Simulation summary

r²SCAN run on ZnGeAsP (space group Cc) (remark: signs depend on the cell's orientation) finished: piezoelectric strain constant d11 = -0.5 pC/N, piezoelectric strain constant d12 = -0.1 pC/N, piezoelectric strain constant d13 = 0.0 pC/N, piezoelectric strain constant d15 = 1.2 pC/N, piezoelectric strain constant d24 = -1.1 pC/N, piezoelectric strain constant d26 = 0.8 pC/N
r²SCAN run on MgS (space group R3m) (remark: signs depend on the cell's orientation) finished: piezoelectric strain constant d15 = -9.1 pC/N, piezoelectric strain constant d22 = -1.3 pC/N, piezoelectric strain constant d31 = -3.4 pC/N, piezoelectric strain constant d33 = 7.1 pC/N
r²SCAN+rVV10 and r²SCAN run on Ga2Te3 (space group I41md) (remark: signs depend on the cell's orientation) finished: piezoelectric strain constant d15 = -4.9 pC/N, piezoelectric strain constant d31 = -1.3 pC/N, piezoelectric strain constant d33 = 0.8 pC/N
r²SCAN+rVV10 and r²SCAN run on MoWTe2Se2 (space group P-6m2) (remark: signs depend on the cell's orientation) finished: piezoelectric strain constant d22 = 1.2 pC/N
r²SCAN run on huntite-type YGa3(BO3)4 (space group R32) (remark: signs depend on the cell's orientation) finished: piezoelectric strain constant d11 = 7.5 pC/N, piezoelectric strain constant d14 = -11.1 pC/N
r²SCAN+rVV10 and r²SCAN run on CdAlSbSe (space group R3m) (remark: signs depend on the cell's orientation) finished: piezoelectric strain constant d15 = 1.6 pC/N, piezoelectric strain constant d22 = 0.3 pC/N, piezoelectric strain constant d31 = 0.0 pC/N, piezoelectric strain constant d33 = -2.5 pC/N
r²SCAN run on V2ScAgO7 (space group C2) (remark: signs depend on the cell's orientation) finished: piezoelectric strain constant d14 = -9.6 pC/N, piezoelectric strain constant d16 = 14.5 pC/N, piezoelectric strain constant d21 = 2.9 pC/N, piezoelectric strain constant d22 = -6.4 pC/N, piezoelectric strain constant d23 = 2.3 pC/N, piezoelectric strain constant d25 = 2.2 pC/N
r²SCAN run on GaInMgF6 (space group P312) (remark: signs depend on the cell's orientation) finished: piezoelectric strain constant d14 = -0.5 pC/N, piezoelectric strain constant d22 = -2.8 pC/N